First-principles data

| compound | space group | theory | result |
|---|---|---|---|
| Cu4Au3Al4 | I4/mmm | r2SCAN | ρ × λ (worst axis) 26.4 ×10⁻¹⁶ Ω m² |
| Y3Au3Al8 | C2/m | r2SCAN | ρ × λ (worst axis) 26.6 ×10⁻¹⁶ Ω m² |
| BiS$_{7}$Sn$_{4}$ | Cm, #8 | r2SCAN+rVV10 | ρ × λ (worst axis) 152 ×10⁻¹⁶ Ω m² |
| Au$_{2}$YZn$_{6}$ | P4/mmm, #123 | r2SCAN | ρ × λ (worst axis) 13.1 ×10⁻¹⁶ Ω m² |
| AsBi$_{6}$O$_{12}$ | R$\bar{3}$, #148 | r2SCAN | ρ × λ (worst axis) 41.2 ×10⁻¹⁶ Ω m² |
| Co$_{2}$NbRu | P4/mmm, #123 | r2SCAN | ρ × λ (worst axis) 12.6 ×10⁻¹⁶ Ω m² |
| Cu$_{6}$Ni$_{2}$Pd | P$\bar{6}$m2, #187 | r2SCAN | ρ × λ (worst axis) 15.9 ×10⁻¹⁶ Ω m²; current spin polarization 14 % |
| AuGa$_{2}$Sc$_{4}$Zn | R$\bar{3}$m, #166 | r2SCAN | ρ × λ (worst axis) 19.1 ×10⁻¹⁶ Ω m² |
| ScZr3P4 | P2/c | r2SCAN | ρ × λ (worst axis) 19.3 ×10⁻¹⁶ Ω m² |
| CoSeY$_{2}$ | Cmcm, #63 | r2SCAN | ρ × λ (worst axis) 122 ×10⁻¹⁶ Ω m² |
| LuPt | Pnma, #62 | r2SCAN | ρ × λ (worst axis) 22.4 ×10⁻¹⁶ Ω m² |
| gamma-titanium monohydride | P4$_{2}$/mmc, #131 | r2SCAN | ρ × λ (worst axis) 24.2 ×10⁻¹⁶ Ω m² |
| Ca3Ga2Si2 | Immm | r2SCAN | ρ × λ (worst axis) 184 ×10⁻¹⁶ Ω m² |
| Ag$_{2}$CuF$_{6}$Ga | P2$_{1}$/c, #14 | r2SCAN | ρ × λ (worst axis) 151 ×10⁻¹⁶ Ω m²; current spin polarization 45 % |
| ThCr2Si2-type As$_{2}$BaRu$_{2}$ | - | r2SCAN | ρ × λ (worst axis) 38.5 ×10⁻¹⁶ Ω m² |
| CaCu$_{10}$Y | Pmmm, #47 | r2SCAN | ρ × λ (worst axis) 16.8 ×10⁻¹⁶ Ω m² |
| S$_{8}$Zr$_{5}$ | C2/m, #12 | r2SCAN | ρ × λ (worst axis) 121 ×10⁻¹⁶ Ω m² |
| titanium diphosphide | Pnma, #62 | r2SCAN | ρ × λ (worst axis) 73.4 ×10⁻¹⁶ Ω m² |
| YAuAs2 | Cmce | r2SCAN | ρ × λ (worst axis) 199 ×10⁻¹⁶ Ω m² |
| beta-diniobium nitride | - | r2SCAN | ρ × λ (worst axis) 17.7 ×10⁻¹⁶ Ω m² |
| AlCu$_{3}$ | I4/mmm, #139 | r2SCAN | ρ × λ (worst axis) 7.34 ×10⁻¹⁶ Ω m² |
| Au$_{3}$Bi | R$\bar{3}$m, #166 | r2SCAN | ρ × λ (worst axis) 23.0 ×10⁻¹⁶ Ω m² |
| Au$_{2}$Mg$_{3}$Zn$_{2}$ | Cmmm, #65 | r2SCAN | ρ × λ (worst axis) 14.6 ×10⁻¹⁶ Ω m² |
| Ag2Au3In2 | C2/m | r2SCAN | ρ × λ (worst axis) 11.5 ×10⁻¹⁶ Ω m² |
| Al$_{3}$Mn$_{2}$Nb$_{3}$ | Immm, #71 | r2SCAN | ρ × λ (worst axis) 36.6 ×10⁻¹⁶ Ω m² |
| Ag$_{3}$Bi$_{3}$MnSe$_{8}$ | R$\bar{3}$m, #166 | r2SCAN+rVV10 | ρ × λ (worst axis) 50.6 ×10⁻¹⁶ Ω m²; current spin polarization 49 % |
| AlMg$_{2}$ | Cmcm, #63 | r2SCAN | ρ × λ (worst axis) 9.95 ×10⁻¹⁶ Ω m² |
| Ba$_{3}$Ga$_{4}$Rh$_{2}$ | C2/m, #12 | r2SCAN | ρ × λ (worst axis) 44.5 ×10⁻¹⁶ Ω m² |
| LaNb$_{4}$O$_{6}$ | P4/mmm, #123 | r2SCAN | ρ × λ (worst axis) 37.7 ×10⁻¹⁶ Ω m² |
| Ca$_{5}$FSn$_{3}$ | I4/mcm, #140 | r2SCAN | ρ × λ (worst axis) 69.9 ×10⁻¹⁶ Ω m²; current spin polarization -32 % |
| La2AuIn2 | C2/m | r2SCAN | ρ × λ (worst axis) 47.6 ×10⁻¹⁶ Ω m² |
| Au$_{3}$Mg$_{8}$Sn$_{2}$ | Cmmm, #65 | r2SCAN | ρ × λ (worst axis) 32.5 ×10⁻¹⁶ Ω m² |